Simulation summary

## wurtzite GaN (space group P63mc), B on Ga's site next to Mn on Ga's site, charge 0, C1 symmetry, local vibrational mode: the 2nd highest of 9
r2SCAN results
remark: may lie within the host's longitudinal optical band
Δω_harm (¹¹B→¹⁰B at defect B): 14.4 cm⁻¹